Formula & Symmetry & System & Functional & Remark & Formation energy [eV] \\
\hline
Au$_6$Cu & R$\bar{3}$m, No. 166 & neutral Au self-interstitial ($\mathrm{Au_{i}}$), 28-atom simulation cell, Cu-rich chemical potentials & PBE & - & 2.19 \\
NbTi$_3$Si$_4$ & Pmmm, No. 47 & neutral vacant Si site (VSi) (site 2 of 2), 32-atom cell, μ$_i$ = μ$_i$(pure element) & PET-OMAD-S (machine-learned potential) & - & 2.00 \\
Ti$_2$TaNbRu$_4$ & P4/mmm, No. 123 & neutral Nb-on-Ru antisite defect (NbRu), 32-atom cell, μ$_i$ = μ$_i$(pure element) & PET-OMat-S (machine-learned potential) & - & -0.06 \\
Hf$_2$Ti$_2$C$_3$N & R3m, No. 160 & neutral vacant C site (VC) (site 3 of 3), 32-atom cell, μ$_i$ = μ$_i$(pure element) & LAK & doubtful: it includes the strain energy of another functional's geometry & 1.83 \\
YSc$_3$In$_2$N$_6$ & Pmm2, No. 25 & neutral vacant Sc site (VSc) (site 3 of 3), 24-atom cell, μ$_i$ = μ$_i$(pure element) & PBEsol & - & 9.00 \\
Au$_2$ClBr & I4$_1$md, No. 109 & neutral vacant Cl site (VCl), referenced to the elemental phases, 32 atoms per supercell, biaxial ε$_∥$ = -2.4% in (001) & PET-OMat-S (machine-learned potential) & - & 2.12 \\
tetragonal PtS & - & neutral vacant Pt site (VPt), -0.75% biaxial (001) strain, 32-atom supercell, S-rich conditions & PBEsol & - & 1.11 \\
LiNbO$_2$ & P6$_3$/mmc, No. 194 & neutral O self-interstitial ($\mathrm{O_{i}}$), 32-atom cell, μ$_i$ = μ$_i$(pure element) & TPSS & doubtful: it includes the strain energy of another functional's geometry & 2.54 \\
SnSi$_4$C$_5$ & P3m1, No. 156 & neutral Li interstitial ($\mathrm{Li_{i}}$), 30-atom cell, μ$_i$ = μ$_i$(pure element) & LAK & doubtful: it includes the strain energy of another functional's geometry & 2.38 \\
CdHgTe$_2$ & P3m1, No. 156 & neutral Hg-on-Cd antisite defect (HgCd), 36-atom cell, μ$_i$ = μ$_i$(pure element) & PBEsol & - & 0.48 \\
orthorhombic perovskite RbNbO$_3$ & - & neutral vacant O site (VO) (next to 1 Nb), 30-atom cell, μ$_i$ = μ$_i$(pure element) & WC & doubtful: it includes the strain energy of another functional's geometry & 4.70 \\
GaAl$_5$Sb$_6$ & Cm, No. 8 & neutral vacant Sb site (VSb) (site 2 of 6), 36-atom cell, μ$_i$ = μ$_i$(pure element) & PBEsol & doubtful & 3.22 \\
TaMoS2Se2 & P-6m2 & neutral Se vacancy, 24-atom cell, from the pure elements & rev-vdW-DF2 & - & 3.00 \\
Hf$_4$Co$_7$Ge$_6$ & Im$\bar{3}$m, No. 229 & neutral vacant Hf site (VHf), 34-atom cell, μ$_i$ = μ$_i$(pure element) & PBE & doubtful: it includes the strain energy of another functional's geometry & 2.71 \\
Y2GaInN4 & R-3m & neutral In vacancy, 32-atom cell, from the pure elements & r²SCAN & - & 5.97 \\
CaMnSi & P4/nmm, No. 129 & neutral vacant Mn site (VMn), 24-atom cell, μ$_i$ = μ$_i$(pure element) & vdW-DF2 & doubtful: it includes the strain energy of another functional's geometry & 1.59 \\